Calculated properties

LDA gives NbSn4 in I-42m (remark: doubtful: it includes the strain energy of another functional's geometry) a ΔH_f of -0.03 eV/atom. r2SCAN predicts that VSn₂In₃Ca₃O₁₄ in P321, #150 has a ΔH_f of -2.22 eV/atom. HSE06 predicts that TaTi₄C₅ in I4/m, #87 has a ΔH_f of -1.02 eV/atom. rev-vdW-DF2 predicts that TiMo3Se7Te in P3m1 has a ΔH_f of -0.70 eV/atom. SevenNet-0 (machine-learned potential) gives AuCeOS in Cmme, #67 a ΔH_f of -1.93 eV/atom. vdW-DF-cx gives GaInFe₂Mn₄ in Pmmm, #47 (remark: doubtful: it includes the strain energy of another functional's geometry) a ΔH_f of 0.19 eV/atom. r2SCAN predicts that LiLu2NbO6 in P21/c has a ΔH_f of -3.31 eV/atom. PBEsol gives Al₄FeMn₃ in P4/mmm, #123 a ΔH_f of -0.27 eV/atom. PBEsol gives Al₃GaSbPAs₂ in Imm2, #44 (Imm2 order with 50% unlike pairs) a ΔH_f of -0.32 eV/atom. rVV10 gives C₆H₁₂N₂O₄Sn in C2/c, #15 a ΔH_f of -0.51 eV/atom. LDA predicts that IrTi₅ in Cmmm, #65 (remark: doubtful: it includes the strain energy of another functional's geometry) has a ΔH_f of -0.35 eV/atom. r2SCAN predicts that Sc₂O in P6₃mc, #186 has a ΔH_f of -2.10 eV/atom.